Calculations on a surface N atom (bonded to 3 Ga; accepting an H bond from N; 1.6 Å below the adsorbate-free surface's top heavy atom) beside reacted Hf(NMe2)4 (turned into C8H25HfN4 (with H from the slab, on F)) on GaN(10-10), with one F on each top Ga and one H on each top N (θ = 1.01 nm⁻²) with r2SCAN on r2SCAN+rVV10 geometries (remark: other products may be lower) yield a Q_Bader of N (ground state) of -1.57 e and an atoms-in-molecules (AIM) charge on N with the core vacancy present and its charge counted of -1.30 e. Calculations on the reaction Ti-O + HBr → Ti-Br + H-O of one molecule with one Ti-O bond in amorphous TiO2 (at one 1.77 Å bond picked as typical, with the attacked Ti bonded to 6 O, and the leaving O to 2 Ti at an angle of 155° to the bond) with r2SCAN+rVV10 (remark: this method missed its lab check on reaction energies; a learned potential made the glass; other bonds change too; the search is unsure in glasses with a metal; the molecule splits at another bond first; the attacked bond doesn't fully break) yield a reaction free energy ΔG (T = 25 °C, p = 1 bar for each gas) of 2.41 eV, a reaction free energy ΔG (T = 400 °C, p = 1 bar for each gas) of 3.06 eV and a reaction free energy ΔG (T = 900 °C, p = 1 bar for each gas) of 3.90 eV. With r2SCAN+rVV10 on rescaled rev-vdW-DF2 geometries, we obtain for Mg in place of one Si atom 3.4 Å below the Si/Ti-terminated TiSi(210) surface (axes b < c < a) (remark: the same calculation in rev-vdW-DF2 missed its lab check on pure metals) an E_sub (Mg replacing Si, solid Mg and Si as references) of 2.97 eV and a seg. energy (ref. like site at depth 5.0 Å, negative favors this site) of 0.18 eV. With RPBE//r2SCAN+rVV10, we obtain for the etch step (*N)2(*NH)Si(NH2) + H2O(g) → (*N)2(*NH)Si(OH) + NH3(g) (H2O replacing NH2) on a-Si3N4 surface at coverages of 4.3 nm⁻² for NH2 and 4.3 nm⁻² for NH (Si site with initial Si-N bond lengths of 1.71, 1.71, 1.81 and 1.85 Å, cleavage of the 1.71 Å bond, 1.16 nm² surface cell) (remark: r2SCAN+rVV10 missed its lab check on barriers; its edge-sharing tetrahedra may be unusually reactive; one patch of a glass that a learned potential made; one site of one small amorphous model; other bonds change too; the surface is metastable, as it has a lower form) an intrinsic activation barrier (referenced to the adsorbed reactants) of 1.58 eV. Calculations on the Al_Hf-Ta_Hf complex in hafnium zirconium oxide HfZrO4 (space group Pc, no. 7) (polar orthorhombic phase, Hf and Zr in alternate (001) planes, charge +1, spin 1/2, about C1 symmetry, nucleus: Ta with 7 O at 1.92 to 2.28 Å, part of the defect, 4.18 Å from the atom with the most spin) with PBEsol on HSE06 geometries (remark: transition-metal guests' couplings missed their lab check; the isotropic part lacks core polarization) yield an axial component b of the ¹⁸¹Ta hyperfine tensor (A∥ = A_iso + 2b) of 0.49 MHz. Calculations on an extra Nb atom in hydrogenated amorphous silicon carbonitride (SiCN:H) with 39% H (charge 0, mean over cells) with DD-PBE0 on r2SCAN geometries (remark: not checked against measurements; the glass is a bond-switching model; a saddle is unconfirmed; a lower path may be missing; charge or spin leaves the guest in some cells; an electronic state is unsure) yield an energy barrier to migrate 10 Å from the most stable site of 4.26 eV. With r2SCAN, we obtain for interstitially incorporated Ga in amorphous Ta50C25N25 (geometry-optimized from the largest cavities, site average) (remark: a learned potential made the glass) a QTAIM charge of Ga at the equilibrium position of 0.06 e, a Bader volume of Ga at its equilibrium site of 14.3 Å3, a local magnetic moment of Ga in the relaxed position of 0 μ_B and a nearest-neighbor distance of Ga in the relaxed structure of 2.07 Å. Calculations on the tantalum silicide TaSi2 (space group P6_222, no. 180) (C40 structure, uniaxial tension along [2-1-10], all other stress components relaxed) with RPBE (remark: not checked against measurements) yield an engineering tensile strain at peak stress of 17.5 %. With DD-RSH-CAM, we obtain for La_Ba in rhombohedral BaTiO3 (remark: not converged with the cell's size; this method missed its lab check on levels) a zero-phonon transition energy for hole capture by the q = 0 defect of 3.99 eV, a relaxation energy for hole capture in charge state 0 of 1.25 eV, an average phonon energy for hole capture in charge state 0 of 75 meV, a Huang–Rhys factor (lower bound) for hole capture in the 0 charge state of 16.7, a classical barrier height Eb for nonradiative h⁺ capture at q = 0 of 1.49 eV and an Eem (radiative h⁺ capture, initial charge 0) of 2.74 eV. With transition-state theory on rev-vdW-DF2//r2SCAN+rVV10, we obtain for the reaction H* + H* → H2(g) (recombinative desorption) at two bonded surface atoms (Al-H and Sb-H) on otherwise clean AlSb(110) surface (1.61 nm² surface cell) (remark: r2SCAN+rVV10 missed its lab check on barriers) a log10 of k in 1/s for the activated step at a temperature of 400 °C of 6.5, a log10 of k in 1/s for the activated step at a temperature of 550 °C of 7.7 and a log10 of k in 1/s for the activated step at a temperature of 700 °C of 8.5. With r2SCAN + T-matrix and Boltzmann transport, we obtain for Cu_i in monoclinic HfO2 (space group P2_1/c, no. 14) (q = +1, defect density 1×10²⁰ cm⁻³, without phonon-carrier scattering, orientational average) (remark: this method missed its lab check on dopants that give free carriers; the defect's scattering is probably a little low; the host's anharmonic force constants fit less well than usual) a lattice thermal conductivity at 300 K with defect scattering from force-constant changes only (defect mass neglected) of 11.5 W/m-K. With r2SCAN+rVV10//rev-vdW-DF2, we obtain for the bond-breaking step CH3CH2I* → C2H5* + iodine adatom on molybdenum (110) with a preadsorbed PF3 density of 3.6 nm⁻² (surface cell area 1.12 nm²) (remark: the same calculation in rev-vdW-DF2 missed its lab check on clean surfaces' barriers; any barrier to entering the layer is left out; further bonds break past the saddle) a transition-state energy relative to the gas-phase reactant of -1.66 eV. With PBEsol ΔSCF on r2SCAN geometries, we obtain for an N atom (bonded to 5 Ta at 2.10 to 2.20 Å; 3.0 Å from the defect's centre; in the electrode's outer plane) at C on O's site (2.1 Å into the amorphous Al2O3 from the electrode's outer plane) in a stack of amorphous Al2O3 between TaN(001) electrodes with 4.8 more O per nm² (remark: atoms' shifts narrowly missed their lab check; one small model of the interface; the stack has a lower, rebuilt form) a N 1s core-level shift (CLS) referenced to the same atom in the defect-free cell of -0.38 eV, an initial-state N 1s binding energy shift relative to the same atom in the defect-free structure of -0.37 eV and a final-state (screening) contribution to the N 1s binding energy shift relative to the same atom in the defect-free structure of -0.01 eV. Calculations on a C atom (bonded to 2 O and C, and to Ta of the surface) of intact adsorbed acetic acid on bare Ta(110) (coverage 0.81 per nm²) with RPBE ΔSCF on r2SCAN+rVV10 geometries (remark: not checked against measurements; at best metastable, as a reacted form is lower) yield an EB(C 1s) + Φ(adsorbate-free surface) − EB(C 1s, C bonded to 2 O and C in AcOH gas) of -3.25 eV. With r2SCAN, we obtain for an In atom (bonded to 5 O; 2.62 Å from the defect) at interstitial H (charge +1; as a hydroxyl; nearest metals Zn at 2.4 Å, Zn at 2.4 Å, Zn at 2.6 Å, Zn at 2.6 Å and In at 2.6 Å) in amorphous indium zinc oxide with an atomic In:Zn ratio of 1:3 (remark: such values missed their lab check, which had only other elements; a learned potential made the glass) a quadrupole coupling constant C_Q of ¹¹⁵In of 204 MHz and an asymmetry ηQ of the quadrupole coupling tensor of 0.77. Calculations on Tc_Zr in m-ZrO2 (charge -3, spin 1, about C1 symmetry, nucleus: Zr with 7 O at 2.05 to 2.29 Å, 3.19 Å from the atom with the most spin) with PBEsol on HSE06 geometries (remark: hardly checked against measurements for such a metal; this charge is never the stable one; the ground state is unsure; the isotropic part lacks core polarization) yield a ⁹¹Zr dipolar hyperfine term T (A∥ = a_iso + 2T) of 0.39 MHz.